SnSO4 [Pnma]
functional: r²SCAN+rVV10
remark: without LO-TO splitting
highest phonon wavenumber at q = 0 (without LO–TO splitting): 1240 cm-1

lithium tin antimonide Li4SnSb3 [P4/mmm]
functional: r²SCAN+rVV10
lowest of the three principal plasma energies: 5.27 eV

zirconium chloride ZrCl [R-3m]
functional: vdW-DF3-opt2
magnetization M: 0.0 μ_B/atom

hafnium zirconium palladium nitride HfZrPdN [Cmcm]
functional: r2SCAN
E_form: -1.3 eV per atom

lead tin sulfide PbSnS2 [R-3m]
functional: r2SCAN
D_calc: 6.32 g/cm3
ΔE vs. competing phases: 55 meV atom⁻¹
crystal binding energy relative to isolated atoms: 3.52 eV per atom
lab value: PbSnS2 (teallite, Pnma): density = 6.36 g/cm³ (measured specific gravity)

lithium bismuth oxide Li4Bi2O5 [Cmcm]
functional: r2SCAN
splitting between the top two valence bands at the VBM: 0.15 eV
smallest splitting between the lowest and next conduction bands near the conduction band minimum: 0.00 eV
smallest energy separation to the next band among states near the valence band maximum: 0.06 eV
energy separation between the CBM and the opposite-spin conduction band edge: 0.00 eV
splitting between the spin-up and spin-down valence band maxima: 0.00 eV

AcGaTeO6 [P312]
functional: HSE06
calculated minimum vertical gap between the valence and conduction bands: 4.96 eV

ε-HfH2 [I4/mmm]
functional: r2SCAN
E_form: -0.5 eV per atom
lab value: formation enthalpy = -132 kJ/mol

LiY2Ti2O5S2 [Immm]
functional: r2SCAN
remark: the magnetic order is undecided
largest site-resolved magnetic moment: 0.26 μB
saturation magnetization: 0.05 T
absolute DOS spin polarization at EF: 36 %
ferromagnetic stabilization energy relative to the lowest competing magnetic order: 0.0 meV per magnetic atom

sodium lithium bromide NaLi2Br3 [P-3m1]
functional: r2SCAN
E_form: -1.8 eV per atom

tungsten beryllium boride WBeB [I41md]
functional: PBEsol
magnetization M: 0.0 μ_B/atom

ordered As2Te1.5S1.5 [P21]
functional: r²SCAN+rVV10
magnetization M: 0.0 μ_B/atom

LiSrAs [Pnma]
functional: r²SCAN+rVV10
D_calc: 4.10 g/cm3
ΔE vs. competing phases: -68 meV atom⁻¹
crystal binding energy relative to isolated atoms: 3.43 eV per atom

thorium beryllium aluminum carbide ThBeAlC2 [P3m1], wavelength: 633, thickness: 10
functional: r2SCAN
lowest of the three principal plasma energies: 2.12 eV
reflectivity at 633 nm: 35 %
plasmonic quality factor −ε1/ε2 at 633 nm: 0.00
lightness in CIE L*a*b* colour space: 67
a*: -1
CIE 1976 colour parameter b*: -5

SbTeI [C2/m]
functional: vdW-DF3-opt2
D_calc: 5.94 g/cm3
ΔE vs. competing phases: 9 meV atom⁻¹
lab value: SbTeI (orthorhombic): density = 5.96 g/cm³ (X-ray density)

beryllium aluminum sulfide BeAl2S4 [I-4]
functional: r2SCAN
calculated VBM–CBM gap: 3.4 eV

CdZnGe2O6 [Pbca]
functional: r2SCAN
E_form: -1.7 eV per atom

silver gold sulfide AgAuS [Fddd]
functional: HSE06
calculated minimum vertical gap between the valence and conduction bands: 2.12 eV
calculated band gap including spin-orbit coupling: 1.06 eV

yttrium rhodium germanide Y3Rh2Ge3 [Cmcm]
functional: PBEsol, from the Fermi surface
mean free-carrier plasma frequency ωpl: 2.84 eV

AgBe2AlS4 [R3m]
functional: HSE06
calculated minimum vertical gap between the valence and conduction bands: 3.67 eV

rubidium chromium chloride RbCrCl3 [C2/m]
functional: r²SCAN+rVV10
largest site-resolved magnetic moment: 3.37 μB
saturation magnetization: 0.00 T
ferromagnetic stabilization energy relative to the lowest competing magnetic order: -51.9 meV per magnetic atom

bismuth mercury tin fluoride Bi2HgSn2F4 [P-3m1]
functional: r2SCAN
E_form: -1.4 eV per atom

Ru-Be compound Ru2Be3 [P4/mbm]
functional: PBEsol, at 300 K with vibrations
vibrationally corrected PBEsol equilibrium volume at 300 K: 9.93 Å3/atom

GaSeBr4Cl3 [R3m]
functional: r²SCAN+D4
magnetization M: 0.0 μ_B/atom